First-principles data

Formula; Space group; System; Functional; Result
WMo4As3P2; Cm; -1% biaxial strain in the (010) plane; GGA-PBE; "lattice constant a 14.23 Å; lattice constant b 3.335 Å; lattice constant c 6.563 Å; density 9.158 g/cm³; mean distance to the nearest neighbour 2.475 Å; shortest distance from Mo to its first shell of neighbours 2.441 Å"
Ce₂HfO₆; P3̄m1; -; GGA-PBEsol; "lattice constant a 3.747 Å; lattice constant c 9.058 Å; density 8.365 g/cm³; mean distance to the nearest neighbour 2.229 Å"